6H-SiC, relaxed from P63mc by GFN1-xTB (tight binding) → energy relative to the R3m phase 1.07 meV/atom